DFT results

| Compound | System | Method | Remark | Result |
|---|---|---|---|---|
| interstitial O atom in the vicinity of the a-Al2O3/a-InGa3Zn2O8 interface | 5.8 Å deep into amorphous InGa3Zn2O8 (interface 1), Q = +2 bonded to 1 O, Q = -2 bonded to 1 Ga + 2 In + 1 Zn | HISS | one site in one model; the same calculation in HSE06 missed its lab check | transition level above valence band of amorphous InGa3Zn2O8 (+2/+1) 1.28 eV |
| Zn_Hf defect near the interface between amorphous HfO2 and the amorphous InGa3Zn2O8 beneath it | a-InGa3Zn2O8 side, 0.1 Å from interface 1, site with 6 O nearest neighbors | HISS | one site in one model; a metastable level in HSE06; includes a wider rearrangement of the stack; not converged with the cell's size; its depth differs with its charge; the same calculation in HSE06 missed its lab check | transition level above valence band of amorphous InGa3Zn2O8 (-1/-2) 2.07 eV |